DFT results

Calculations on an O atom (bonded to 3 Ga; 3.19 Å from the defect) at an O vacancy (charge 0; the missing O was bonded to 3 Ga; nearest metals Ga at 1.5 Å, Ga at 1.7 Å, Ga at 1.9 Å, Ga at 3.6 Å and Ga at 3.6 Å) in indium gallium oxide (amorphous, 1 In per 5 Ga) with r²SCAN (remark: such values missed their lab check; a learned potential made the glass) yield a quadrupole coupling C_Q of ¹⁷O of 6.04 MHz and a field-gradient asymmetry η of 0.08.

With LAK on r²SCAN geometries, we obtain for an O atom (bonded to 1 In and 2 Ga; 2.49 Å from the defect) at an O vacancy with one H 3.9 Å away (charge -1; as H on metal; the missing O was bonded to 1 In, 2 Ga and 1 Zn; the metals nearest to the vacant site are Ga at 1.8 Å, In at 2.0 Å, In at 2.2 Å, Zn at 2.5 Å and In at 3.2 Å) in amorphous In-Ga-Zn-O (In:Ga:Zn = 1:2:1) (remark: such values missed their lab check; a learned potential made the glass; the structure isn't a minimum in HSE06; metals trap two of the electrons, and in HSE06 such forms are almost never as stable as charge +1) a quadrupole coupling C_Q of ¹⁷O of 4.76 MHz.